The initial uptake of RuO4 with no inhibitor on bare Ru(0001) versus α-cristobalite SiO2(101) with 4.9 Cl per nm² (10 Pa precursor partial pressure) was studied in transition-state theory on r2SCAN+rVV10 (no better than guessing on published processes) (remark: this method missed its lab check on sticking probabilities; first steps on ideal surfaces, not a film's selectivity; the limits are for a further step that takes 1 s or no time; this approach missed its lab check on selectivity; uptake on Ru(0001) may be too high), where its lower limit of log10 of the uptake rate on Ru(0001) over that on chlorinated cristobalite (150 °C) equals 16.1, its lower limit of log10 of the uptake rate on Ru(0001) over that on chlorinated cristobalite (250 °C) equals 13.8, its lower limit of log10 of the uptake rate on Ru(0001) over that on chlorinated cristobalite (350 °C) equals 12.2, its upper limit of log10 of the uptake rate on Ru(0001) over that on chlorinated cristobalite (150 °C) equals 20.1, its upper limit of log10 of the uptake rate on Ru(0001) over that on chlorinated cristobalite (250 °C) equals 19.4 and its upper limit of log10 of the uptake rate on Ru(0001) over that on chlorinated cristobalite (350 °C) equals 18.8.